{"formula": "ordered CsCl0.5Br0.5(10-10) surface", "sg": "R-3m", "case": "4.4 Å thick layer", "xc": "PBE", "mean distance to the nearest neighbour [Å]": 3.289, "distance between the film's outermost nuclei [Å]": 7.955, "shortest distance between two atoms [Å]": 3.139}
{"formula": "Nb2AsP", "sg": "Imm2", "case": "(010) surface, 5.1 Å film", "xc": "PBEsol", "mean distance to the nearest neighbour [Å]": 2.498, "distance between the film's outermost nuclei [Å]": 3.405, "shortest distance between two atoms [Å]": 2.444}
{"formula": "TaW(100) surface", "sg": "P2/m", "case": "9.4 Å thick layer", "xc": "PBE", "mean distance to the nearest neighbour [Å]": 2.659, "distance between the film's outermost nuclei [Å]": 8.110, "shortest distance between two atoms [Å]": 2.513}
{"formula": "IrSi(001) surface", "sg": "P213", "case": "4.7 Å thick layer", "xc": "PBEsol", "mean distance to the nearest neighbour [Å]": 2.395, "distance between the film's outermost nuclei [Å]": 2.923, "shortest distance between two atoms [Å]": 2.389}
{"formula": "CdZn2Se3(11-20) surface", "sg": "P3m1", "case": "4.0 Å thick layer", "xc": "LDA", "mean distance to the nearest neighbour [Å]": 2.370, "distance between the film's outermost nuclei [Å]": 2.724, "shortest distance between two atoms [Å]": 2.331}
{"formula": "1T-TiTe2", "case": "two-dimensional structure, 2L", "xc": "r2SCAN+D3(BJ)", "mean distance to the nearest neighbour [Å]": 2.764, "height between the outermost atoms [Å]": 10.10, "mean spacing of the layers [Å]": 6.672}
{"formula": "zinc-blende GaP", "sg": "F-43m", "case": "(110) surface, 9.6 Å film", "xc": "PBEsol", "mean distance to the nearest neighbour [Å]": 2.336, "distance between the film's outermost nuclei [Å]": 8.102, "shortest distance between two atoms [Å]": 2.317}
{"formula": "NiSi2(111) surface", "sg": "Fm-3m", "case": "9.3 Å thick layer", "xc": "PBEsol", "mean distance to the nearest neighbour [Å]": 2.305, "distance between the film's outermost nuclei [Å]": 7.533, "shortest distance between two atoms [Å]": 2.293}
{"formula": "CoGa3(100) surface", "sg": "P42/mnm", "case": "12.5 Å thick layer", "xc": "PBE", "mean distance to the nearest neighbour [Å]": 2.375, "distance between the film's outermost nuclei [Å]": 11.51, "shortest distance between two atoms [Å]": 2.302}
{"formula": "Ga6P3Sb2As(100) surface", "sg": "C2", "case": "12.3 Å thick layer", "xc": "r²SCAN", "mean distance to the nearest neighbour [Å]": 2.411, "distance between the film's outermost nuclei [Å]": 10.93, "shortest distance between two atoms [Å]": 2.326}
{"formula": "ordered Ga0.5Al0.5Bi(11-20) surface", "sg": "P3m1", "case": "4.5 Å thick layer", "xc": "PBEsol", "mean distance to the nearest neighbour [Å]": 2.703, "distance between the film's outermost nuclei [Å]": 2.889, "shortest distance between two atoms [Å]": 2.692}
{"formula": "Ga4AsSb3", "sg": "Cm", "case": "(010) surface, 6.4 Å film", "xc": "r²SCAN", "mean distance to the nearest neighbour [Å]": 2.550, "distance between the film's outermost nuclei [Å]": 4.894, "shortest distance between two atoms [Å]": 2.429}
{"formula": "Mo3Ni(111) surface", "sg": "Pm-3m", "case": "6.6 Å thick layer", "xc": "PBEsol", "mean distance to the nearest neighbour [Å]": 2.638, "distance between the film's outermost nuclei [Å]": 4.287, "shortest distance between two atoms [Å]": 2.627}
{"formula": "ordered Sn0.5Ge0.5Se0.5Te0.5(11-20) surface", "sg": "R3m", "case": "4.2 Å thick layer", "xc": "PBEsol", "mean distance to the nearest neighbour [Å]": 2.658, "distance between the film's outermost nuclei [Å]": 2.124, "shortest distance between two atoms [Å]": 2.554}
{"formula": "CoCu(11-20) surface", "sg": "P-6m2", "case": "6.2 Å thick layer", "xc": "PBE", "mean distance to the nearest neighbour [Å]": 2.401, "distance between the film's outermost nuclei [Å]": 5.010, "shortest distance between two atoms [Å]": 2.318}
{"formula": "HfMoC(11-20) surface", "sg": "P3m1", "case": "6.3 Å thick layer", "xc": "PBE", "mean distance to the nearest neighbour [Å]": 2.095, "distance between the film's outermost nuclei [Å]": 4.730, "shortest distance between two atoms [Å]": 1.985}